- amorphous indium zinc oxide with an atomic In:Zn ratio of 1:2, O atom (bonded to 1 In and 3 Zn; 3.37 Å from the defect) at an O vacancy holding two H (charge +2; as one H on metal and a hydroxyl; the missing O was bonded to 2 In and 2 Zn; nearest metals In at 2.1 Å, Zn at 2.1 Å, Zn at 2.4 Å, In at 2.8 Å and Zn at 3.0 Å): LAK on r²SCAN geometries (remark: such values missed their lab check; a learned potential made the glass) C_Q(¹⁷O) 3.07 MHz
- amorphous In-Ga-Zn oxide (In:Ga:Zn = 1:1:2), O atom (bonded to 2 Ga and 1 Zn; 3.12 Å from the defect) at an O vacancy (charge +2; the missing O was bonded to 1 In and 2 Zn; nearest metals Zn at 2.0 Å, Zn at 2.4 Å, In at 2.7 Å, Ga at 3.1 Å and Ga at 3.5 Å): r2SCAN meta-GGA (remark: not checked against measurements; a learned potential made the glass; without the cell's charged background, about 0.2 eV higher per unit of positive charge; with the core hole its sign may differ) initial-state O 1s core-level shift (CLS) from the mean O binding energy in the defect-free film 0.47 eV, initial-state ΔBE(O 1s) vs. the same atom without the defect 0.04 eV
- vanadium aluminum carbide (V2AlC) [P6_3/mmc, No. 194], N_i, ground-state configuration, N adjacent to 3 Al and 2 V, N2 gas as the N reservoir: PBEsol on rescaled r²SCAN geometries (remark: not checked against measurements) solution energy E_sol excluding zero-point energy -0.82 eV, solution energy including r2SCAN zero-point energy -0.78 eV
- 2H-tungsten diselenide [P6_3/mmc, No. 194], (Cl_Se–Re_W) defect complex, 2H polytype, at the measured lattice, charge 0, atom: Re with 5 Se at 2.44 to 2.51 Å and 1 Cl at 3.15 Å, part of the defect: PBEsol ΔSCF on r²SCAN geometries (remark: such values missed their lab check, which had only other elements; the frozen core may make Re's shifts too large) Re 4f core-level binding energy shift relative to substitutional Re on the W site in charge state +1 -1.30 eV
- HZO (HfZrO4) [Pc, No. 7], (Ta_Hf–H_i) defect complex, alloy with ordered site occupancies, energetically preferred defect structure taken separately for each charge: HSE06 hybrid DFT (remark: the supercell may bias an open shell's anisotropy; not checked against measurements) (-1/-2) charge transition level above the VBM at -1.5% hydrostatic volume change 4.982 eV, (-1/-2) charge transition level above the VBM at +1.5% hydrostatic volume change 4.888 eV, (-1/-2) charge transition level above the VBM at -2% biaxial strain in the (001) plane 5.067 eV, (-1/-2) charge transition level above the VBM at -1% strain under uniaxial stress along [100] 4.932 eV, (-1/-2) charge transition level above the VBM at +1% strain under uniaxial stress along [100] 4.925 eV
- h-BN [P63/mmc], Mg on B's site next to a vacancy of N, at the measured lattice, charge +1, spin 1/2, about Cs symmetry, nucleus: N with 3 B at 1.44 Å, 2.44 Å from the atom with the most spin, mean of 2 alike: r²SCAN on HSE06 geometries (remark: in a test radical the isotropic part was over 25% off the all-electron value) ¹⁴N Fermi contact hyperfine constant 5.66 MHz, ¹⁴N dipolar HFCC A_dip (A∥ = A_iso + 2A_dip) 1.86 MHz
- theta-Al2O3 [C2/m], F on O's site, on the O site with 3 Al neighbours at a mean 1.79 Å, net spin 1 μB at charge 0 and 0 μB at charge -1, in a metastable form at charge -1: HISS + one-dimensional multiphonon theory with HSE06 coupling (remark: one charge is never the lowest (negative U); such values missed their lab check badly, and real capture can be far faster) direct multiphonon electron capture cross-section at 300 K, charge state 0 1.5e-14 cm²
- InAs(110) (clean surface), etch step CH2F2(g) → CH2F (on 1 As) + F (on 1 In) (CH2F2 breaking its C-F bond), computational cell spanning 1.57 nm² in the surface plane: r²SCAN+rVV10 Δμz per cell (TS − initial surface, z pointing out of the surface) -0.13 e Å, change Δp in the outward component of the cell's electric dipole moment from the starting surface to the final state with products adsorbed -0.33 e Å
- amorphous multicomponent oxide with In, Ga and Zn cations in a mole ratio of 10:1:1, O atom (bonded to 3 In; to 4 In without the defect; 2.51 Å from the defect) at an O vacancy holding two H (charge +2; as one H on metal and a hydroxyl; the missing O was bonded to 2 In and 1 Ga; nearest metals Ga at 1.8 Å, In at 2.0 Å, In at 2.3 Å, In at 3.2 Å and In at 3.5 Å): r2SCAN meta-GGA (remark: such values missed their lab check; a learned potential made the glass) C_Q(¹⁷O) 5.40 MHz, electric field gradient asymmetry parameter 0.16
- O_i near the SiO2/Si(001) interface at a biaxial strain of ε = +1.5%, 5.1 Å from interface 2 on the a-SiO2 side, q = 0: 1 O + 1 Si neighbours, q = -2: 2 Si neighbours: HSE06 hybrid DFT (remark: one site in one model; the defect moves or rebonds away from this site; its depth differs with its charge; this method missed its lab check) Et − Ev (0/-1), Si 0.16 eV, CTL (0/-1) depth below the Si CBM 0.72 eV, trap energy ET − EV for the 0/-1 transition, with respect to the a-SiO2 valence band 4.10 eV, energy from the 0/-1 transition level up to the amorphous SiO2 CBM 3.37 eV
- pristine (110) surface of rutile SnO2, ordered monolayer of the phosphonic acid C8H19O3P (R-PO(OH)2 → RPO3H* + H*, R = octyl, H* on a surface anion), 2.33 molecules per square nanometre, with 1 in the computational cell: rev-vdW-DF2 (remark: not checked against measurements; sensitive to the slab's thickness; protons moved, so the layer isn't quite the equation's product) ΔE_rxn per molecule (vs uncoated surface + gas, negative if favourable) -4.21 eV, reaction energy per unit area relative to the uncoated surface and gas-phase molecules (negative = favorable) -9.8 eV/nm²
- Si(100)-(2×1) with two Cl atoms per dimer, one at each end, surface Cl atom (bonded to Ti of the adsorbate; 0.8 Å below the adsorbate-free surface's top heavy atom) beside reacted Ti(OMe)4 (turned into C4H12ClO4Ti (with Cl from the slab, on Si)), θ = 0.85 nm⁻²: r²SCAN ΔSCF on r²SCAN+rVV10 geometries (remark: its lab check passed, but had no case like this; other products may be lower) EB(Cl 2p3/2) (adsorbate-free surface E_vac = 0, calibrated to one experimental line) 203.53 eV
- decomposition of surface-bound COOH to surface-bound CO and OH on aluminum-terminated NiAl(100): harmonic transition-state theory on RPBE//rev-vdW-DF2 log10 of the forward rate constant in s⁻¹ at 200 °C 5.1, log10 of the forward rate constant in s⁻¹ at 300 °C 6.5, log10 of the forward rate constant in s⁻¹ at 400 °C 7.5, common logarithm of the rate constant of the back reaction in s⁻¹ per site, at 300 °C and unit coverages -2.2
- monoclinic ZrO2 [P21/c], Cl on O's site, charge +1, at a 3-fold site of O, C1 symmetry: HSE06 at r²SCAN's lattice average distance between the defect Cl atom and 2 neighboring Zr atoms 2.428 Å
- titanium trialuminide (TiAl3) [I4/mmm, No. 139], D0₂₂-type, [110] shear on (001), only the resolved shear stress nonzero: r2SCAN meta-GGA (remark: past the first instability in r2SCAN) τ_true at shear strain γ = 21% 16.6 GPa, τ_true at shear strain γ = 22.8% 16.9 GPa, τ_true at shear strain γ = 24.5% 16.7 GPa, τ_true at shear strain γ = 28% 15.6 GPa
- gaseous CF3NO, name: trifluoronitrosomethane: binary-encounter-Bethe (BEB) theory on G0W0 levels//ωB97X-D3(BJ) (remark: not checked against measurements) electron energy at the peak of the ionisation cross section 114 eV